First-principles data

Q: What does HSE06 on r2SCAN geometries give for an In atom (bonded to 6 O; 3.28 Å from the defect) at interstitial H (charge +1; as a hydroxyl; nearest metals Ga at 2.4 Å, In at 2.6 Å, In at 2.8 Å, Zn at 2.9 Å and Ga at 3.1 Å) in amorphous InGaZnO4 (cooled at 270 K/ps) (remark: such values missed their lab check, which had only other elements; a learned potential made the glass)?
A: The ¹¹⁵In quadrupole coupling C_Q (eQV_zz/h) is 166 MHz.

Q: What does DFT-r2SCAN give for an In atom (bonded to 6 O; 2.85 Å from the defect) at interstitial H (charge -1; as a hydroxyl; nearest metals In at 2.3 Å, In at 2.6 Å, In at 2.7 Å, In at 2.8 Å and In at 3.0 Å) in amorphous In2O3 (remark: such values missed their lab check, which had only other elements; a learned potential made the glass; it may ionize in a larger cell; metals trap two of the electrons, and in HSE06 such forms are almost never as stable as charge +1; includes a lasting rearrangement of the glass)?
A: The ¹¹⁵In quadrupole coupling C_Q (eQV_zz/h) is 325 MHz and the asymmetry parameter of the nuclear quadrupole interaction is 0.34.